DFT results

With BLYP, we obtain for C1 O1 Ta2 in P6̄m2, No. 187 a density of states within about 0.2 eV of the Fermi energy of 0.043 states/eV per atom.

Measurements on CoNi (Fm-3m) at ambient pressure find an ordered moment of 1.8 μB (for Co, neutron diffraction). With PBEsol, we obtain for L10 CoNi in P4/mmm (at 5 GPa) a density of states within about 0.2 eV of the Fermi energy of 1.060 states/eV per atom, a Fermi-surface average of v_F of 3.492 10⁵ m/s, a spin polarisation near the Fermi level of -73.25 % and a largest atomic spin magnetic moment of 1.737 Bohr magnetons.